When Mg8ZnN6 [C222, orthorhombic] is calculated with HSE06, the magnetic moment per atom is 0.00 μ_B/atom.